Within RPBE//r²SCAN+rVV10, the reaction Ga* + 3 F* + CH3SH(g) → Ga vacancy + GaF2(SCH3)(g) + HF(g) at a top Ga atom (originally bonded to 5 F) on GaF3(01-12) at its fivefold site (2.01 nm² cell) (remark: r2SCAN+rVV10 missed its lab check on which materials etch) is found to have an overall reaction energy per atom removed of 2.01 eV. Within RPBE//r²SCAN+rVV10, the reaction Hf* + 4 F* + 4 H2(g) → Hf vacancy + HfH4(g) + 4 HF(g) at a top Hf atom (originally bonded to 6 F; already out on the surface, 6.3 Å from its lattice site) on fluorinated monoclinic HfO2(-111), with 18.3 F per nm² (in a rebuilt form of the surface, 1.31 nm² cell) (remark: r2SCAN+rVV10 missed its lab check on which materials etch; the last uptake includes an O atom's return to its site; the surface has many rebuilt forms, and lower ones may exist; the surface is metastable, as it has a lower form) is found to have an overall reaction energy per atom removed of 9.84 eV.